At the DFT (r2SCAN) level, Rh₆MgGe₃P [P6̄m2] shows a compression modulus of 199 GPa.